Calculated properties

Task: estimate the DFT (PBEsol) result for Au6AgPd [Cmmm].
Answer: elastic Debye temperature θ_D 183.3 K

Q: What does DFT (PBEsol) give for lanthanum yttrium sulfide (La3YS6) [P3m1, no. 156]?
A: The elastic Debye temperature θ_D is 239.2 K.

Task: estimate the DFT (PBEsol) result for Ni2LiIO6 [R3, no. 146].
Answer: elastic Debye temperature θ_D 492.9 K

Task: estimate the DFT (PBEsol) result for copper cadmium aluminum sulfide (CuCdAlS3) [Cm, no. 8].
Answer: elastic Debye temperature θ_D 316.0 K